Computed values

wurtzite gallium nitride in P6_3mc, defect pair of an Al atom occupying a Ga lattice site and a Cd atom occupying a Ga lattice site, charge state -1 by DFT (r2SCAN) (remark: such values missed their lab check, which had only other elements) => Ga 2p binding energy shift relative to defect-free bulk in the initial-state approximation (single atom 2.7 Å from the defect centre) -0.48 eV, Ga 2p binding energy shift relative to defect-free bulk in the initial-state approximation (single atom 3.5 Å from the defect centre) -0.27 eV, initial-state Ga 2p core-level binding-energy shift relative to the perfect crystal, averaged over 4 atoms 4.2 Å from the defect center -0.24 eV, Ga 2p binding energy shift relative to defect-free bulk in the initial-state approximation (single atom 4.3 Å from the defect centre) -0.48 eV, Ga 2p binding energy shift relative to defect-free bulk in the initial-state approximation (single atom 4.8 Å from the defect centre) -0.26 eV
3C-gallium phosphide, defect pair of a Si atom occupying a Ga lattice site and a missing P atom, charge state 0 by DFT (r2SCAN) (remark: such values missed their lab check, which had only other elements; one k-point can split like atoms by about 0.3 eV) => initial-state Ga 2p core-level binding-energy shift relative to the perfect crystal, averaged over 2 atoms 2.6 Å from the defect center 0.38 eV, P 2p binding energy shift relative to defect-free bulk in the initial-state approximation (single atom 2.9 Å from the defect centre) 0.13 eV, initial-state P 2p core-level binding-energy shift relative to the perfect crystal, averaged over 2 atoms 3.0 Å from the defect center 0.10 eV, Ga 2p binding energy shift relative to defect-free bulk in the initial-state approximation (single atom 3.2 Å from the defect centre) 0.82 eV, initial-state P 2p core-level binding-energy shift relative to the perfect crystal, averaged over 2 atoms 3.7 Å from the defect center 0.07 eV, initial-state Ga 2p core-level binding energy shift relative to the pristine crystal, averaged over 3 atoms at 4.0 Å from the defect center (lower value of 2 inequivalent site types at that distance) 0.02 eV
ZB gallium arsenide, defect pair of a Cu atom occupying a Ga lattice site and a H interstitial, charge state -1 by DFT (r2SCAN) (remark: such values missed their lab check, which had only other elements; one k-point can split like atoms by about 0.3 eV) => initial-state Ga 2p core-level binding-energy shift relative to the perfect crystal, averaged over 3 atoms 3.8 Å from the defect center -0.17 eV, initial-state Ga 2p core-level binding-energy shift relative to the perfect crystal, averaged over 4 atoms 4.0 Å from the defect center -0.34 eV, initial-state Ga 2p core-level binding-energy shift relative to the perfect crystal, averaged over 3 atoms 4.3 Å from the defect center -0.36 eV
beta-gallium oxide, defect pair of an In atom occupying a Ga lattice site and a Ga self-interstitial, charge state +3, at two Ga sites coordinated by 4 O at 1.84–1.87 Å and 6 O at 1.94–2.07 Å, respectively by DFT (r2SCAN) (remark: such values missed their lab check, which had only other elements) => Ga 2p binding energy shift relative to defect-free bulk in the initial-state approximation (single atom 1.3 Å from the defect centre) 1.93 eV, Ga 2p binding energy shift relative to defect-free bulk in the initial-state approximation (single atom 2.1 Å from the defect centre) 1.46 eV, Ga 2p binding energy shift relative to defect-free bulk in the initial-state approximation (single atom 2.9 Å from the defect centre) 2.07 eV
cubic gallium antimonide, defect pair of a Ga-on-Sb antisite defect and a missing Sb atom, charge state -1 by DFT (r2SCAN) (remark: such values missed their lab check, which had only other elements; one k-point can split like atoms by about 0.3 eV) => Ga 2p binding energy shift relative to defect-free bulk in the initial-state approximation (single atom 1.7 Å from the defect centre) -0.24 eV, Ga 2p binding energy shift relative to defect-free bulk in the initial-state approximation (single atom 2.2 Å from the defect centre) -1.56 eV, initial-state ΔE_B(Ga 2p), defective minus perfect crystal, for a single atom 3.2 Å from the defect centre (lower signed value of 2 site types there) -0.73 eV, Ga 2p BE shift vs. defect-free bulk in the initial-state approximation (single atom 3.2 Å from the defect centre, higher-valued of 2 environments at this distance) 0.29 eV, Ga 2p binding energy shift relative to defect-free bulk in the initial-state approximation (single atom 3.3 Å from the defect centre) -0.67 eV, Sb 3d binding energy shift relative to defect-free bulk in the initial-state approximation (single atom 3.5 Å from the defect centre) -0.23 eV